Simulation summary

Task: estimate the transition-state theory on rev-vdW-DF2//r2SCAN+rVV10 result for MoO2Cl2 adsorbed on a full inhibitor layer of dichlorodimethylsilane (bound by SiMe2Cl2 + H* → SiC2H6Cl* + HCl; 2.8 per nm²) on amorphous SiO2 with 4.1 OH per nm² (1.45 nm² cell, gas at 10 Pa) (remark: not checked against measurements; one patch of a glass that a learned potential made; the slab has a lower form; with estimated vibrations).
Answer: log10 of the equilibrium fractional coverage by the intact molecule, ignoring reactions (400 °C) -10.6

Q: What does r2SCAN-D4/SMD//B3LYP-D4 give for the aqueous cleavage of the Si-Si bond of Si(OH)2-Si on an edge of a ten-atom cage cut from silicon and capped with H, as on a (100) face (a cluster model of silicon) by HF (3 further explicit waters, etchant at 1 mol/L, associative path) (remark: this method missed its lab check; the vibrations don't confirm a saddle)?
A: The Gibbs energy of the second transition state relative to the separated reactants (Si-Si breaks, 25 °C) is 54.6 kJ/mol.